Calculated properties

PET-MAD-S 1.6+D3(BJ) (machine-learned potential) gives CsK2InF4 (space group Cm, No. 8) a transverse speed of sound in a polycrystal of 1.464 km/s and an elastic Debye temperature of 174.4 K.

MACE-MPA-0 (machine-learned potential) predicts that Ti4W4Co4Ni3Pt (space group Immm, No. 71) has a transverse speed of sound in a polycrystal of 2.538 km/s and an elastic Debye temperature of 356.1 K.

r2SCAN gives YSc3Si6Ge6 (space group Cm, No. 8) a transverse speed of sound in a polycrystal of 3.675 km/s and an elastic Debye temperature of 460.0 K.

r2SCAN gives ScMo2Al2In2 (space group Imm2, No. 44) a transverse speed of sound in a polycrystal of 3.282 km/s and an elastic Debye temperature of 412.7 K.

PET-OMat-S (machine-learned potential) predicts that Fe11CoB4 (space group Pm, No. 6) has a transverse speed of sound in a polycrystal of 3.687 km/s and an elastic Debye temperature of 571.8 K.

MACE-MPA-0 (machine-learned potential) predicts that Mg5ZnGeO8 (space group Immm, No. 71) has a transverse speed of sound in a polycrystal of 4.512 km/s and an elastic Debye temperature of 684.2 K.

rigid-ion Morse (force field) gives Ba2Sr3CaO6 (space group C2, No. 5) a transverse speed of sound in a polycrystal of 2.699 km/s and an elastic Debye temperature of 343.7 K.

PET-OMat-S (machine-learned potential) gives ordered BaVNiAs0.5P1.5 (space group C2, No. 5) a transverse speed of sound in a polycrystal of 2.436 km/s and an elastic Debye temperature of 298.1 K.

MACE-MPA-0 (machine-learned potential) predicts that V4Ru8Ga3Si (space group Pmmm) has a transverse speed of sound in a polycrystal of 3.543 km/s and an elastic Debye temperature of 494.0 K.

PBEsol predicts that Zr3Fe2Rh (space group P4/mmm) has a transverse speed of sound in a polycrystal of 2.482 km/s and an elastic Debye temperature of 330.0 K.

PBEsol gives VPt7 (space group I4/mmm, No. 139) a transverse speed of sound in a polycrystal of 2.202 km/s and an elastic Debye temperature of 300.5 K.

EAM (force field) gives Co5Cu3Al2 (space group Pm, No. 6) a transverse speed of sound in a polycrystal of 2.375 km/s and an elastic Debye temperature of 343.8 K.

PBEsol predicts that CsBeCl3 (space group C2/m, No. 12) has a transverse speed of sound in a polycrystal of 1.371 km/s and an elastic Debye temperature of 150.8 K.

PET-OMat-S (machine-learned potential) predicts that ordered Cs1.5Rb0.5K0.5Na0.5As (space group P3m1, No. 156) has a transverse speed of sound in a polycrystal of 1.163 km/s and an elastic Debye temperature of 110.0 K.

PBEsol predicts that ordered Sc0.5In0.5N (space group Pmc21, No. 26) has a transverse speed of sound in a polycrystal of 2.876 km/s and an elastic Debye temperature of 393.1 K.

PBEsol gives Ti2CoGa3 (space group P63/mmc, No. 194) a transverse speed of sound in a polycrystal of 3.673 km/s and an elastic Debye temperature of 502.0 K.